Computed values

| formula | symmetry | method | remark | magnetization M [μB/atom] |
|---|---|---|---|---|
| ZnBa2Si2O7 | C2/c, monoclinic | r2SCAN | - | 0.00 |
| AgPrSb2 | P4/nmm, tetragonal | r2SCAN+rVV10 | 4f moments left out | 0.00 |
| Ni5Mn2Si | P4/mmm, tetragonal | r2SCAN | - | 0.04 |
| SnSc3C | Pm-3m, cubic | PBEsol | - | 0.00 |
| Al3Pd4La2 | Cmce, orthorhombic | r2SCAN+rVV10 | - | 0.00 |
| SnNbTi2 | Fm-3m, cubic | r2SCAN | the magnetic order is undecided | 0.00 |
| ZnNdCsTe3 | Cmcm, orthorhombic | r2SCAN+rVV10 | 4f moments left out | 0.00 |
| CaGeO3 | I41/a | HSE06 | - | 0.00 |